Calculations on the YbHg(111)/MnPS$_3$(001) interface with r2SCAN+rVV10 (remark: this method failed a lab check: work of separation) yield a W$_{sep}$ of 0.90 J/m². With r2SCAN+rVV10, we obtain for the SiGe(110)/Cu$_2$GeSe$_3$(010) interface a W$_{sep}$ of 1.99 J/m², a smallest cross-interface atomic separation of 2.32 Å and an interface dipole barrier of -0.06 eV. With r2SCAN+rVV10, we obtain for the W$_2$C(101)/RbErO$_2$(0001) interface (remark: this method failed a lab check: work of separation) a W$_{sep}$ of 0.45 J/m². With r2SCAN+rVV10, we obtain for Co(0001) on MoN-ended MoN(11−20) (δ-MoN structure) (remark: this method failed its lab check) a W$_{sep}$ of 3.46 J/m², a work of adhesion (lesser of the work of separation and twice the metal surface energy) of 3.46 J/m² and a contact angle (CA) of 69 °. With r2SCAN+rVV10, we obtain for the Bi$_2$Ti$_4$O$_{11}$(100)/Sr$_2$TiO$_4$(001) interface a W$_{sep}$ of 0.72 J/m², a smallest cross-interface atomic separation of 2.11 Å and an interface dipole barrier of 1.30 eV. Calculations on the TiC(001)–Pd(001) interface with r2SCAN+rVV10 (remark: this method failed its lab check) yield a W$_{sep}$ of 3.02 J/m², a work of adhesion (lesser of the work of separation and twice the metal surface energy) of 3.02 J/m² and a contact angle (CA) of 64 °. With r2SCAN+rVV10, we obtain for the NdPt$_2$(110)/Li$_3$N(10$\bar{1}$0) interface (remark: this method failed a lab check: work of separation) a W$_{sep}$ of 1.64 J/m². With r2SCAN+rVV10, we obtain for the RuIn$_3$(101)/ZnSe(110) interface a W$_{sep}$ of 0.88 J/m², a smallest cross-interface atomic separation of 2.46 Å and an interface dipole barrier of -1.14 eV. Calculations on I-42d ZnGeAs2(101) on I-42d CuGaSe2(101), fit 2 with r2SCAN+rVV10 yield a W$_{sep}$ of 0.73 J/m², a min. cross-interface atomic distance of 2.40 Å and an interface dipole potential step of -0.25 eV. Calculations on the RuB$_2$(001)/CdSnAs$_2$(110) interface with r2SCAN+rVV10 (remark: this method failed a lab check: work of separation) yield a W$_{sep}$ of 2.14 J/m². With r2SCAN+rVV10, we obtain for the N-terminated Ta$_2$N(0001)–Li(110) interface a W$_{sep}$ of 2.58 J/m², a work of adhesion (lesser of the work of separation and twice the metal surface energy) of 1.10 J/m², a contact angle (CA) of 0 ° and an interface distance d$_{int}$ of 1.17 Å. With r2SCAN+rVV10, we obtain for the Ti$_5$Te$_4$(110)/Ni(100) interface a W$_{sep}$ of 2.31 J/m², a smallest cross-interface atomic separation of 2.23 Å and a work function difference (Ti$_5$Te$_4$ minus Ni) of -1.22 eV.